WS2, neutral S vacancy in a sheet, 36-atom cell by DFT-HSE06 -> electron affinity 4.2 eV
hcp Pt (P63/mmc), (11-20) surface, 9.7 Å film by DFT-PBE (remark: doubtful) -> density of states within about 0.2 eV of the Fermi energy 1.662 states/eV per atom
MoS4Zr (P-6m2), neutral S monovacancy (next to 3 Mo), simulation box of 54 atoms by r2SCAN+D3(BJ) -> density of states within about 0.4 eV of the Fermi energy 0.229 states/eV per atom
silver gallium oxide (P3m1) by DFT (LDA) (remark: doubtful) -> density of states within about 0.2 eV of the Fermi energy 0.162 states/eV per atom
CdSb2Sn (P3m1) by PET-OMat-S (machine-learned potential) -> G_Hill 12.41 GPa, Young's modulus E in the Hill approximation 33.33 GPa, elastic stiffness coefficient c11 56.88 GPa, elastic stiffness coefficient c12 37.15 GPa, elastic stiffness coefficient c13 17.96 GPa, elastic stiffness coefficient c33 59.93 GPa
NaAlSi (P4/nmm), Ga substituting for Al, 1 in 8 by TPSS (remark: doubtful: it includes the strain energy of another functional's geometry) -> substitution energy 0.2 eV
In4GaSb5 (R3m) by DFT-r2SCAN (remark: doubtful) -> density of states within about 0.4 eV of the Fermi energy 0.029 states/eV per atom
YCoO3 (R-3c), (11-20) surface, 5.3 Å film by MACE-MPA-0+D3(BJ) (machine-learned potential) -> E_surf 1.2 J/m2
CdHgS2 (P3m1), (11-20) face, 6.2 Å thick film by HSE06@PBE -> calculated E_g^dir 2.550 eV
Cd5HgS3Te3 (P3m1), Bi at the Te position (site 2 of 3), 11.1% Bi-doped by DFT-PBE (remark: doubtful: the moment doesn't fit the electron count, so bands are partly filled on this k-mesh) -> total magnetization of the cell 0.696 Bohr magnetons, largest on-site spin moment 0.170 Bohr magnetons
NbO8TaY2 (C2) by MACE-MPA-0+D3(BJ) (machine-learned potential) -> B_0 151 GPa
BiSbSeTe2 (R3m), atomically thin sheet, 2 layers thick by r2SCAN+D3(BJ) (remark: doubtful) -> electron affinity 5.0 eV
Pb3Si5 (R3m), (11-20) face, 6.4 Å thick film by DFT-PBE -> work function Φ 4.3 eV
Ag3Cd (P63/mmc), (0001) face, 7.2 Å thick film by revPBE (remark: doubtful) -> density of states within about 0.2 eV of the Fermi energy 0.265 states/eV per atom
CoRh (R-3m), (11-20) face, 5.2 Å thick film by DFT-PBEsol -> density of states within about 0.2 eV of the Fermi energy 1.390 states/eV per atom, DOS spin polarization near E_F -28.61 %, largest on-site spin moment 2.001 Bohr magnetons
C2Ru (Pmmn), neutral O interstitial, ruthenium-rich, 24 atoms/cell by SevenNet-l3i5 (machine-learned potential) -> formation energy E_f 1.0 eV